DFT results

Formula, Space group, Functional, Result
EuMgPd, "Pnma, No. 62", r²SCAN, shortest Mg–Pd distance 2.78 angstrom; shortest Eu–Pd distance 3.14 angstrom
Ba2Br2MgS2, "I4/mmm, No. 139", r2SCAN+rVV10, shortest Mg–S distance 2.47 angstrom; shortest Mg–Br distance 2.98 angstrom; shortest Ba–S distance 3.17 angstrom
CuMgZn3, "Cmcm, No. 63", r²SCAN, nearest-neighbour spacing d(Cu–Cu) 2.45 angstrom; shortest Cu–Zn distance 2.49 angstrom; nearest-neighbour spacing d(Zn–Zn) 2.49 angstrom; shortest Mg–Zn distance 2.83 angstrom
Li3NpO4, I4/mmm, r²SCAN, shortest Np–O distance 1.97 angstrom; shortest Li–O distance 2.07 angstrom
Sc4Rh2PtIn, R-3m, r²SCAN, shortest Sc–Pt distance 2.74 angstrom; shortest Sc–Rh distance 2.80 angstrom; shortest Sc–In distance 2.92 angstrom
CeF2O2Tl2, "I4/mmm, No. 139", r²SCAN, shortest Ce–O distance 2.20 angstrom; shortest Ce–F distance 2.29 angstrom; shortest Tl–F distance 2.79 angstrom
Ca3N8ScTa3, "R-3m, No. 166", r²SCAN, shortest Ta–N distance 2.10 angstrom; shortest Sc–N distance 2.18 angstrom; shortest Ca–N distance 2.42 angstrom
BiHfS3, "Pnma, No. 62", r2SCAN+rVV10, shortest Hf–S distance 2.52 angstrom; shortest Bi–S distance 2.62 angstrom
Al6Am4O12Se, "I-43m, No. 217", r²SCAN, shortest Al–O distance 1.75 angstrom; shortest Am–O distance 2.44 angstrom; shortest Am–Se distance 2.98 angstrom
Ag2HfF7, C2/c, r²SCAN, shortest Hf–F distance 2.04 angstrom; shortest Ag–F distance 2.16 angstrom
Mg2Rh4Zn2B, I4/mmm, r²SCAN, shortest Rh–B distance 2.03 angstrom; shortest Zn–B distance 2.10 angstrom; shortest Mg–Rh distance 2.75 angstrom
CaEuN4Ti2, "Pmm2, No. 25", r²SCAN, shortest Ti–N distance 1.85 angstrom; shortest Ca–N distance 2.41 angstrom; shortest Eu–N distance 2.42 angstrom
Al3Pd7, "C2/m, No. 12", r²SCAN, shortest Pd–Al distance 2.53 angstrom
Cr2ZrSbO8, Cmmm, r2SCAN+U, shortest Cr–O distance 1.95 angstrom; shortest Sb–O distance 1.98 angstrom; shortest Zr–O distance 2.07 angstrom
Ag5SnZn2, "Immm, No. 71", r²SCAN, shortest Ag–Zn distance 2.64 angstrom; nearest-neighbour spacing d(Sn–Sn) 2.99 angstrom
Cu2Pt2Ti, "C2/m, No. 12", r²SCAN, shortest Ti–Pt distance 2.61 angstrom; nearest-neighbour spacing d(Cu–Cu) 2.64 angstrom